Calculated properties

| crystal | system | theory | remark | ΔEa,app (covered − clean), with gas-phase reference states [eV] |
|---|---|---|---|---|
| dissociation of adsorbed MoOCl4 into adsorbed MoOCl3 and Cl on H-covered, Si-terminated tetragonal MoSi2(112) (7.3 H nm⁻²) | lateral cell area: 1.24 nm² | r2SCAN+rVV10//rev-vdW-DF2 | the same calculation in rev-vdW-DF2 missed its lab check on clean surfaces' barriers; the saddle has no imaginary mode on a rigid slab; the surface itself rearranges; the layer rearranges into a higher form than its reference, and a lower one may exist | 0.67 |
| reaction Rh(CH2CHCH2)(CO)2* → Rh(CH2CCH2)(CO)2* + H* on Si-terminated MnP-type RhSi(011) (axes b < a < c) precovered with 3.8 CH2CHCH2 per nm² | lateral cell area: 1.58 nm² | RPBE//rev-vdW-DF2 | the layer has a lower arrangement that the search missed; the surface itself rearranges; the barrier may be too low, as DFT didn't follow the whole path | 1.77 |
| dissociation of adsorbed CH3CH2OH to adsorbed CH3CHOH and H on Rh(111) with 1.9 preadsorbed acetylacetonate ligands per nm² | 1.57 nm² cell, acac: acetylacetonate | optB88-vdW//rev-vdW-DF2 | the same calculation in rev-vdW-DF2 missed its lab check on clean surfaces' barriers; the clean surface's cell may differ in width | -0.01 |
| reaction Ni(Me-amd)2* → Ni(Me-amd)* + Me-amd* on Al/Ni-terminated NiAl(110) precovered with 21.9 Ni per nm² | 1.64 nm² cell, Me-amd: N,N'-dimethylacetamidinate | RPBE//rev-vdW-DF2 | may include the slab's own magnetism; DFT didn't follow the whole path; it binds differently on the clean surface | -1.25 |
| CoH(PF3)4* → CoH(PF3)3* + PF3* step on a mixed Co/Si-terminated CoSi(100) slab carrying 10.2 co-adsorbed H per nm² | lateral cell area: 1.56 nm² | optB88-vdW//rev-vdW-DF2 | the same calculation in rev-vdW-DF2 missed its lab check on clean surfaces' barriers; only an estimate, as no saddle converged; the clean surface's value is doubtful | 1.89 |
| splitting of surface-bound SiH3Cl into adsorbed SiH2Cl and one hydrogen adatom on the silicon-terminated (110) face of Mo3Si precovered with 5.9 iodine atoms per square nanometer | lateral cell area: 1.35 nm² | r2SCAN+rVV10//rev-vdW-DF2 | the same calculation in rev-vdW-DF2 missed its lab check on clean surfaces' barriers; the layer rearranges into a higher form than its reference, and a lower one may exist; getting through the layer probably has a higher barrier; it binds differently on the clean surface | 1.97 |
| the reaction Si2Cl6* → 2 SiCl3* on Ni-terminated δ-Ni2Si(100) (axes b < a < c) precovered with 1.9 PF3 per nm² | 1.05 nm² cell | RPBE//rev-vdW-DF2 | close to its periodic image, so may depend on the cell's size; only an estimate, as no saddle converged; the clean surface's value is doubtful | 1.33 |
| elementary step HCOOH* ⟶ HCOO* + H* on a Ru(10-15) surface precovered with 2,4-dimethylpentadienyl (C7H11) at 1.2 nm⁻² | 1.69 nm² cell, dmpd: 2,4-dimethylpentadienyl | RPBE//rev-vdW-DF2 | the clean surface's cell may differ in width | -0.08 |
| reaction Ir(MeCp)(cod)* → Ir(cyclo[CCH2CH2CHCHCH2CH2CH])(MeCp)* + H* on Ir(211) precovered with 7.7 NH per nm² | 1.82 nm² cell, cod: 1,5-cyclooctadiene | optB88-vdW//rev-vdW-DF2 | the same calculation in rev-vdW-DF2 missed its lab check on clean surfaces' barriers; DFT didn't follow the whole path; it binds differently on the clean surface | 3.90 |
| Al(CH3)2Cl(ad) → Al(CH3)2(ad) + Cl(ad) on Al/Co-terminated CoAl(110) precovered with PF3 at 3.3 × 10¹⁴ cm⁻² | lateral cell area: 0.91 nm² | rev-vdW-DF2 | this method missed its lab check on clean surfaces' barriers; the saddle is mainly another motion than the bond's breaking; the clean surface's value is doubtful | 0.42 |
| reaction SiH2I2* → SiHI2* + H* on Ru/Si-terminated CsCl-type RuSi(110) precovered with 5.1 I per nm² | lateral cell area: 0.97 nm² | optB88-vdW//rev-vdW-DF2 | the same calculation in rev-vdW-DF2 missed its lab check on clean surfaces' barriers; it binds differently on the clean surface; the clean surface's value is doubtful | 1.60 |
| reaction Mo(CH2CHCH2)Cp(CO)2* → MoCp(CO)2* + CH2CHCH2* on Mo(321) precovered with 1.8 (Cp) per nm² | lateral cell area: 1.67 nm² | r2SCAN+rVV10//rev-vdW-DF2 | the same calculation in rev-vdW-DF2 missed its lab check on clean surfaces' barriers; the barrier may be far too high, as the path may not begin at the reactant's lowest pose; the clean surface was searched harder than the layer; DFT didn't follow the whole path; the clean surface's value is doubtful | 0.75 |